Simulation summary

formula, space group, method, mass density [g/cc], energy relative to the most stable decomposition products [meV per atom], cohesive energy per atom [eV per atom], total DOS at the Fermi energy [per eV per atom]
C3NNb2ScTi, R3m, r2SCAN, 6.20, 29, 7.25, 0.24